Task: estimate the r2SCAN meta-GGA result for a (311)-oriented Ti2Ni-type Hf₂Co surface (spin polarization neglected).
Answer: surface energy 2.1 J/m2

Task: estimate the HSE06 hybrid DFT result for Sb3AsI12Br8Cl24 [P-1].
Answer: computed band gap 1.3 eV